Formula; Case; Functional; Remark; Shortest bond length between an Cl atom of the adsorbate and an O atom of the surface [angstrom]; Shortest O-H···F hydrogen bond length, from surface H to acceptor F [angstrom]; Largest Δr(Cl–F) upon adsorption [angstrom]
ClF3 adsorbate on the (101) surface of α-cristobalite SiO2 with a single silanol coverage of 4.9 per nm²; coverage 0.61 per nm², intact; r2SCAN+rVV10; at best metastable, as a reacted form is lower in r2SCAN+rVV10; 2.38; 1.80; 0.129